As measured, PbMoO4 (I41/a) has a refractive index of 2.4 (wulfenite, at 589 nm, single value listed) and a size of the birefringence of 0.12 (wulfenite, single crystal, at 589 nm). Calculations on wulfenite (lead(II) molybdate) [I4₁/a] with DFT-LDA (remark: of the electrons alone, at long wavelengths) yield an index of refraction (n) of 2.40 and a linear birefringence of 0.120.
Experimentally, Cr2O3 (R-3c) has a refractive index of 2.551 (at 589 nm, 298 K). Calculations on α-chromium(III) oxide (r2SCAN+U relaxed structure) with r2SCAN+U with independent particles and G0W0's gap, at 589 nm yield an index of refraction (n) of 2.51 and a linear birefringence of 0.0521.
With revPBE+D3, we obtain for tetragonal spinel LiZnNbO4 [P4322] (remark: of the electrons alone, at long wavelengths) an index of refraction (n) of 2.13 and a linear birefringence of 0.0538.
Measurements on Sr(NO3)2 (Pa-3) find a refractive index of 1.5878 (cubic, at 589 nm). With BLYP, we obtain for Sr(NO3)2 [Pa-3] (remark: of the electrons alone, at long wavelengths) an index of refraction (n) of 1.56 and a linear birefringence of 0.000.